First-principles data

Compound & Case & Theory & Remark & Result \\
\hline
Y in place of Hf paired with a vacancy of O at the 180° domain wall on (010) in polar orthorhombic (Pca21) Hf0.5Zr0.5O2 & with the tetragonal pattern kept and the polar layers in register, cations ordered in planes that alternate along c, charge +1, defect at (0, 0, 0) and (-0.25, -0.25, 0.25) of the non-polar parent's cell, 3-fold O site, one defect per 53 Å² of wall, wall moving with oxygen staying in its cation tetrahedron & LDA on r²SCAN+rVV10 geometries & not checked against measurements; the wall slides freely from some places; only estimated from the clean wall's barrier; uncorrected for its images' field, which can attract the wall & overall activation energy for the domain wall to cross the defect, easier direction 1.394 eV; largest overall uphill energy for the domain wall to get past the defect, harder of the two directions 1.447 eV \\
a vacancy of O at the 180° domain wall on (010) in polar orthorhombic (Pca21) Hf0.5Zr0.5O2 & with the tetragonal pattern kept and the polar layers in register, cations ordered in planes that alternate along c, charge +2, defect at (0.25, 0.25, 0.25) of the non-polar parent's cell, 4-fold O site, one defect per 53 Å² of wall, wall moving with oxygen staying in its cation tetrahedron & r²SCAN on r²SCAN+rVV10 geometries & not checked against measurements; the wall slides freely from some places; uncorrected for its images' field, which can attract the wall & overall activation energy for the domain wall to cross the defect, easier direction 0.851 eV; largest overall uphill energy for the domain wall to get past the defect, harder of the two directions 0.925 eV \\
La_Hf defect at the head-to-tail 90° (011) domain wall in Pca21 HfO$_2$ & twinning operation (a,c,b) with b and c exchanged, wall area per defect 74 Å², defect charge state -1, at (x, y, z) = (0.5, 0.5, 0) in the nonpolar parent cell, oxygen not exiting its cation tetrahedron during wall migration & r²SCAN on r²SCAN+rVV10 geometries & not checked against measurements; the periodic cell distorts the wall's potential step; the wall slides freely from some places; uncorrected for its images' field, which can attract the wall & overall activation energy for the domain wall to cross the defect, easier direction 0.455 eV; largest overall uphill energy for the domain wall to get past the defect, harder of the two directions 0.526 eV \\
Mg in place of Hf at the 180° domain wall on (010) in polar orthorhombic (Pca21) Hf0.5Zr0.5O2 & with the tetragonal pattern kept and the polar layers in register, cations ordered in planes that alternate along c, charge -2, defect at (0, 0, 0) of the non-polar parent's cell, one defect per 53 Å² of wall, wall moving with oxygen staying in its cation tetrahedron & r²SCAN on r²SCAN+rVV10 geometries & not checked against measurements; the wall slides freely from some places; uncorrected for its images' field, which can attract the wall & overall activation energy for the domain wall to cross the defect, easier direction 0.334 eV; largest overall uphill energy for the domain wall to get past the defect, harder of the two directions 0.335 eV \\
B_Al–Sc_Al defect pair at the (21$\bar{3}$0) 180° domain wall in wurtzite AlN & IDB* structure, kink-kink separation 2.5 cells, kink-mediated wall motion using the existing kinks, charge q = 0, defect at (0.333, 0.667, 0) + (-0.333, 0.333, -0.5) in nonpolar-parent fractional coordinates, areal density 1/(82 Å²) on the wall & LDA on r²SCAN+rVV10 geometries & not checked against measurements & overall activation energy for the domain wall to cross the defect, easier direction 1.130 eV; largest overall uphill energy for the domain wall to get past the defect, harder of the two directions 1.257 eV; E$_b$ of the pristine domain wall (same wall area) 0.976 eV \\
Si dopant on the Hf site at the 180° (010) domain wall in orthorhombic Pca2_1 Hf$_{0.5}$Zr$_{0.5}$O$_2$ & with the tetragonal pattern kept and the polar layers in register, cations ordered in planes that alternate along c, at +1% biaxial strain across the polar axis, charge 0, defect at (0, 0, 0) of the non-polar parent's cell, one defect per 53 Å² of wall, wall moving with oxygen staying in its cation tetrahedron & LDA on r²SCAN+rVV10 geometries & not checked against measurements; the defect partly reverses its neighbours; the wall slides freely from some places & overall activation energy for the domain wall to cross the defect, easier direction 1.065 eV; largest overall uphill energy for the domain wall to get past the defect, harder of the two directions 1.065 eV \\
Mg_Al–Hf_Al defect pair at the (11$\bar{2}$0) 180° domain wall in wurtzite AlN & armchair IDB, pair at (0.333, 0.667, 0) and (-0.333, 0.333, -0.5) of nonpolar parent cell, total charge 0, DW area 107 Å²/pair, moving DW kept flat & HSE06 on r²SCAN+rVV10 geometries & not checked against measurements & overall activation energy for the domain wall to cross the defect, easier direction 2.063 eV; largest overall uphill energy for the domain wall to get past the defect, harder of the two directions 2.118 eV; E$_b$ of the pristine domain wall (same wall area) 2.017 eV \\
Pb-site Sr dopant at a head-to-tail 90° domain wall on the (101) plane of tetragonal PbTiO$_3$ & q = 0, defect at (x, y, z) = (0, 0, 0) in the nonpolar parent cell, 1 defect/89 Å² of DW & r²SCAN on r²SCAN+rVV10 geometries & not checked against measurements; a lower bound & overall activation energy for the domain wall to cross the defect, easier direction 0.089 eV; largest overall uphill energy for the domain wall to get past the defect, harder of the two directions 0.089 eV; E$_b$ of the pristine domain wall (same wall area) 0.047 eV \\
Mg in place of Ga paired with O in place of N at the 180° domain wall on (10-10) in wurtzite GaN & the zigzag inversion boundary IDB*, charge 0, defect at (0.333, 0.667, 0) and (-0.333, 0.333, 0) of the non-polar parent's cell, one defect per 99 Å² of wall, wall moving held flat & HSE06 on r²SCAN+rVV10 geometries & not checked against measurements & overall activation energy for the domain wall to cross the defect, easier direction 3.720 eV; largest overall uphill energy for the domain wall to get past the defect, harder of the two directions 3.744 eV; E$_b$ of the pristine domain wall (same wall area) 3.425 eV \\
Y in place of Hf at the 180° domain wall on (010) in polar orthorhombic (Pca21) HfO2 & with the tetragonal pattern kept and the polar layers in register, at -1% biaxial strain across the polar axis, charge -1, defect at (0, 0, 0) of the non-polar parent's cell, one defect per 53 Å² of wall, wall moving with oxygen staying in its cation tetrahedron & HSE06 on r²SCAN+rVV10 geometries & not checked against measurements; uncorrected for its images' field, which can attract the wall & overall activation energy for the domain wall to cross the defect, easier direction 0.389 eV; largest overall uphill energy for the domain wall to get past the defect, harder of the two directions 0.459 eV \\
Sc-for-Al and O-for-N co-substitution pair at the (10$\bar{1}$0) 180° domain wall of wurtzite-structure AlN & IDB* zigzag inversion boundary, net charge +1 on the defect, crystal coordinates (0.333, 0.667, 0) and (-0.333, 0.333, 0) in the non-polar parent cell, defect density on the wall 1 per 185 Å², wall moving as a whole flat front & r²SCAN+rVV10 & not checked against measurements; the path didn't fully converge; uncorrected for its images' field, which can attract the wall & overall activation energy for the domain wall to cross the defect, easier direction 6.263 eV; largest overall uphill energy for the domain wall to get past the defect, harder of the two directions 6.273 eV \\
Ti dopant on the Hf site at the 180° (100) domain wall in orthorhombic Pca2_1 Hf$_{0.5}$Zr$_{0.5}$O$_2$ & with the tetragonal pattern reversed and the polar layers in register, cations ordered in planes that alternate along c, charge 0, defect at (0, 0, 0) of the non-polar parent's cell, one defect per 51 Å² of wall, wall moving with oxygen crossing the cation plane & r²SCAN+rVV10 & not checked against measurements; the wall slides freely from some places & overall activation energy for the domain wall to cross the defect, easier direction 0.233 eV; largest overall uphill energy for the domain wall to get past the defect, harder of the two directions 0.250 eV \\
substitutional La on the Hf site paired with one oxygen vacancy at the head-to-tail 90° (011) domain wall in Pca2₁ Hf$_{0.5}$Zr$_{0.5}$O$_2$ & a twin that exchanges b and c, by the operation (a,c,b), cations ordered in planes that alternate along a, charge +1, defect at (0, 0, 0) and (0.25, -0.25, -0.25) of the non-polar parent's cell, 3-fold O site, one defect per 75 Å² of wall, wall moving with oxygen staying in its cation tetrahedron & PBEsol on r²SCAN+rVV10 geometries & not checked against measurements; the periodic cell distorts the wall's potential step; the wall slides freely from some places; only estimated from the clean wall's barrier; uncorrected for its images' field, which can attract the wall & overall activation energy for the domain wall to cross the defect, easier direction 0.653 eV; largest overall uphill energy for the domain wall to get past the defect, harder of the two directions 0.653 eV \\
Si dopant on the Zr site at the 180° (100) domain wall in orthorhombic Pca2_1 ZrO$_2$ & with the tetragonal pattern reversed and the polar layers in register, charge 0, defect at (0, 0, 0) of the non-polar parent's cell, one defect per 51 Å² of wall, wall moving with oxygen crossing the cation plane & r²SCAN on r²SCAN+rVV10 geometries & not checked against measurements; the defect partly reverses its neighbours; the wall slides freely from some places; a well on the path isn't counted & overall activation energy for the domain wall to cross the defect, easier direction 0.876 eV; largest overall uphill energy for the domain wall to get past the defect, harder of the two directions 0.908 eV \\
substitutional Y on the Zr site with a paired O vacancy at the 180° domain boundary on the (100) plane in polar Pca2₁ ZrO$_2$ & with the tetragonal pattern reversed and the polar layers in register, charge +1, defect at (0, 0, 0) and (-0.25, -0.25, 0.25) of the non-polar parent's cell, 3-fold O site, one defect per 51 Å² of wall, wall moving with oxygen crossing the cation plane & LDA on r²SCAN+rVV10 geometries & not checked against measurements; the wall slides freely from some places; uncorrected for its images' field, which can attract the wall & overall activation energy for the domain wall to cross the defect, easier direction 1.120 eV; largest overall uphill energy for the domain wall to get past the defect, harder of the two directions 1.165 eV \\
substitutional Al on the Hf site with a paired O vacancy at the 180° domain boundary on the (100) plane in polar Pca2₁ Hf$_{0.5}$Zr$_{0.5}$O$_2$ & tetragonal pattern preserved, polar layers aligned, layered cation ordering along c, charge state +1, defect at (0, 0, 0) and (0.25, -0.25, -0.25) in the nonpolar parent cell, 3-fold coordinated O site, one defect per 51 Å² of wall area, wall motion with O remaining inside its cation tetrahedron & r²SCAN+rVV10 & not checked against measurements; the wall slides freely from some places; the fixed cell favours places midway through a step; depends on the cell's width; uncorrected for its images' field, which can attract the wall & overall activation energy for the domain wall to cross the defect, easier direction 0.751 eV; largest overall uphill energy for the domain wall to get past the defect, harder of the two directions 1.185 eV \\
B-for-Al and O-for-N co-substitution pair at the (11$\bar{2}$0) 180° domain wall of wurtzite-structure AlN & armchair IDB, pair at (0.333, 0.667, 0) and (-0.333, 0.333, 0) of nonpolar parent cell, total charge +1, DW area 107 Å²/pair, moving DW kept flat & PBEsol on r²SCAN+rVV10 geometries & not checked against measurements; uncorrected for its images' field, which can attract the wall & overall activation energy for the domain wall to cross the defect, easier direction 2.546 eV; largest overall uphill energy for the domain wall to get past the defect, harder of the two directions 2.772 eV \\
Mg_Zn + Mg_Zn defect pair at the 180° domain wall parallel to (21$\bar{3}$0) in hexagonal wurtzite ZnO & IDB* structure, kink-kink separation 2.5 cells, kink-mediated wall motion using the existing kinks, charge q = 0, defect at (0.333, 0.667, 0) + (-0.333, 0.333, -0.5) in nonpolar-parent fractional coordinates, areal density 1/(89 Å²) on the wall & LDA on r²SCAN+rVV10 geometries & not checked against measurements & overall activation energy for the domain wall to cross the defect, easier direction 0.551 eV; largest overall uphill energy for the domain wall to get past the defect, harder of the two directions 0.552 eV; E$_b$ of the pristine domain wall (same wall area) 0.524 eV \\
a proton bound to O at the head-to-tail 90° domain wall on (101) in tetragonal PbTiO3 & charge +1, defect at (0.5, 0, 0.5) of the non-polar parent's cell, one defect per 89 Å² of wall & r²SCAN+rVV10 & not checked against measurements; the periodic cell distorts the wall's potential step; uncorrected for its images' field, which can attract the wall; a lower bound & overall activation energy for the domain wall to cross the defect, easier direction 0.153 eV; largest overall uphill energy for the domain wall to get past the defect, harder of the two directions 0.172 eV \\
Si_Hf defect at the head-to-tail 90° (011) domain wall in Pca21 HfO$_2$ & twinning operation (a,c,b) with b and c exchanged, wall area per defect 74 Å², defect charge state 0, at (x, y, z) = (0, 0, 0) in the nonpolar parent cell, oxygen not exiting its cation tetrahedron during wall migration & LDA on r²SCAN+rVV10 geometries & not checked against measurements; the wall slides freely from some places; only estimated from the clean wall's barrier & overall activation energy for the domain wall to cross the defect, easier direction 0.635 eV; largest overall uphill energy for the domain wall to get past the defect, harder of the two directions 0.635 eV \\
Sc_Al + Sc_Al defect pair at the 180° domain wall parallel to (10$\bar{1}$0) in hexagonal wurtzite AlN & IDB* zigzag inversion boundary, net charge 0 on the defect, crystal coordinates (0.333, 0.667, 0) and (-0.667, -0.333, 0) in the non-polar parent cell, defect density on the wall 1 per 185 Å², wall moving as a whole flat front & HSE06 on r²SCAN+rVV10 geometries & not checked against measurements & overall activation energy for the domain wall to cross the defect, easier direction 6.024 eV; largest overall uphill energy for the domain wall to get past the defect, harder of the two directions 6.024 eV; E$_b$ of the pristine domain wall (same wall area) 5.947 eV \\
substitutional Al on the Hf site with a paired O vacancy at the 180° domain boundary on the (100) plane in polar Pca2₁ HfO$_2$ & with the tetragonal pattern reversed and the polar layers in register, charge +1, defect at (0, 0, 0) and (0.25, -0.25, 0.25) of the non-polar parent's cell, 3-fold O site, one defect per 51 Å² of wall, wall moving with oxygen crossing the cation plane & r²SCAN+rVV10 & not checked against measurements; the defect changes its form as the wall passes; a layer can be half reversed, so the wall's places are only nominal; the wall slides freely from some places; uncorrected for its images' field, which can attract the wall & overall activation energy for the domain wall to cross the defect, easier direction 1.152 eV; largest overall uphill energy for the domain wall to get past the defect, harder of the two directions 1.363 eV \\
Ti-site Zr dopant at a head-to-tail 90° domain wall on the (101) plane of tetragonal PbTiO$_3$ & q = 0, defect at (x, y, z) = (0.5, 0.5, 0.5) in the nonpolar parent cell, 1 defect/89 Å² of DW & r²SCAN+rVV10 & not checked against measurements; a lower bound & overall activation energy for the domain wall to cross the defect, easier direction 0.162 eV; largest overall uphill energy for the domain wall to get past the defect, harder of the two directions 0.163 eV; E$_b$ of the pristine domain wall (same wall area) 0.043 eV \\
a vacancy of Pb paired with a vacancy of O at the head-to-tail 90° domain wall on (101) in tetragonal PbTiO3 & charge 0, defect at (0, 0, 0) and (-0.5, -0.5, 0) of the non-polar parent's cell, one defect per 89 Å² of wall & r²SCAN+rVV10 & not checked against measurements; a lower bound & overall activation energy for the domain wall to cross the defect, easier direction 0.328 eV; largest overall uphill energy for the domain wall to get past the defect, harder of the two directions 0.712 eV; E$_b$ of the pristine domain wall (same wall area) 0.043 eV \\